Computed values

| compound | system | theory | remark | result |
|---|---|---|---|---|
| non-crystalline HfO2 carrying 6.7 OH per nm² of surface | O atom (bonded to C, and to 2 Hf of the surface) of intact adsorbed MeCHO, θ = 0.84 nm⁻² | PBEsol ΔSCF on r²SCAN+rVV10 geometries | its lab check passed, but had no case like this; one small patch, and a learned potential made the glass; a bond of the surface opens | binding energy E_b of the oxygen 1s level with respect to the vacuum level of the surface without adsorbates (calibrated to one measured line) 536.02 eV; binding energy offset of the oxygen 1s photoemission peak from the substrate's own peak 1.51 eV |
| clean InAs(110) surface | reaction Sb (adatom) + As (top layer) → Sb (top layer) + As (adatom) (an adatom's exchange into the top layer), 1.57 nm² supercell | HSE06-D3(BJ)//r²SCAN+rVV10 | not checked against measurements | E_rxn 0.37 eV |